{"compound": "Ti6RuFe", "system": "(100) film, film thickness ca. 11 Å, Miller indices {110} in the underlying tetragonal lattice, Co substitution at the outermost Fe positions", "method": "DFT-r2SCAN", "workfunction [eV]": 4.15}
{"compound": "MgPt5Ag2", "space_group": "I4/mmm, #139", "system": "(100) face, film thickness 9.8 Å", "method": "WC", "workfunction [eV]": 4.83}
{"compound": "Heusler VRu2Ga", "system": "(110) face, film thickness 4.2 Å", "method": "r²SCAN+SOC", "workfunction [eV]": 4.76}
{"compound": "ZrRhPdAl", "space_group": "I-4m2, #119", "system": "(100) face, film thickness 8.3 Å", "method": "AM05", "workfunction [eV]": 3.51}
{"compound": "Ca3Au2AgIn3", "space_group": "P-62m, #189", "system": "(10-10) face, film thickness 6.8 Å", "method": "DFT-r2SCAN", "workfunction [eV]": 3.05}
{"compound": "NpIrSn", "space_group": "P-62m, #189", "system": "(10-10) face, film thickness 6.3 Å", "method": "DFT (LDA)", "workfunction [eV]": 3.46}
{"compound": "Ag8In", "space_group": "I4/mmm, #139", "system": "(100) face, film thickness 4.3 Å", "method": "DFT-PBEsol", "remark": "doubtful", "workfunction [eV]": 4.31}
{"compound": "ZrAuGa", "space_group": "P-6m2, #187", "system": "(11-20) face, film thickness 8.7 Å", "method": "r²SCAN+SOC", "workfunction [eV]": 4.49}
{"compound": "B2NP", "space_group": "P-4m2, #115", "system": "(100) face, film thickness 4.3 Å", "method": "TPSS", "workfunction [eV]": 5.63}
{"compound": "La3Cu2Sn2", "space_group": "Immm, #71", "system": "(100) face, film thickness 10.9 Å", "method": "DFT-r2SCAN", "workfunction [eV]": 3.46}
{"compound": "Pt3Ni7", "space_group": "Pmm2, #25", "system": "(110) face, film thickness 8.4 Å", "method": "DFT-PBEsol", "workfunction [eV]": 5.38}
{"compound": "Cu8Sn", "space_group": "I4/mmm", "system": "(110) surface, 11.0 Å film", "method": "MS-B86bl", "workfunction [eV]": 4.37}
{"compound": "Ti2Cr2CN3", "space_group": "R-3m, #166", "system": "(11-20) face, film thickness 7.4 Å", "method": "DFT-PBEsol", "remark": "doubtful", "workfunction [eV]": 4.04}
{"compound": "Ba8Au2P", "space_group": "C2/m, #12", "system": "(001) face, film thickness 14.8 Å", "method": "r²SCAN+D3(BJ)-ATM", "workfunction [eV]": 2.48}
{"compound": "CaPd2InGa", "system": "(100) film, approximately 9 Å thick, indexed in the ordered unit cell, with Al on the outermost Ga sites", "method": "DFT-HSE06", "workfunction [eV]": 3.81}
{"compound": "Cr4ZnC2P", "space_group": "P-6m2, #187", "system": "(11-20) face, film thickness 5.7 Å", "method": "DFT-PBEsol", "workfunction [eV]": 4.42}
{"compound": "HfZr3N4", "space_group": "P4/mmm", "system": "(110) surface, 11.4 Å film", "method": "DFT-HSE06", "workfunction [eV]": 2.04}
{"compound": "NiAgAl2", "space_group": "P4/mmm, #123", "system": "(110) face, film thickness 8.2 Å", "method": "DFT-PBEsol", "workfunction [eV]": 4.71}
{"compound": "ScCoTiSi2", "space_group": "C2/m, #12", "system": "(010) face, film thickness 7.7 Å", "method": "GAM", "workfunction [eV]": 4.07}
{"compound": "Ru4Rh3", "space_group": "P63/m, #176", "system": "(0001) face, film thickness 8.5 Å", "method": "DFT-HSE06", "workfunction [eV]": 5.06}
{"compound": "YMn2GeSi", "system": "(100) film, about 8 Å thick, with Cr for the outermost Mn", "method": "DFT-r2SCAN", "remark": "doubtful", "workfunction [eV]": 4.24}
{"compound": "HfIr2Zn", "space_group": "Fm-3m", "system": "(110) surface, 8.8 Å film", "method": "DFT-r2SCAN", "workfunction [eV]": 4.56}
{"compound": "TaIr3", "space_group": "R-3m, #166", "system": "(0001) face, film thickness 17.8 Å", "method": "DFT-PBEsol", "workfunction [eV]": 5.45}
{"compound": "Sr2PtZn", "space_group": "P21/m, #11", "system": "(010) face, film thickness 8.8 Å", "method": "DFT-r2SCAN", "workfunction [eV]": 2.73}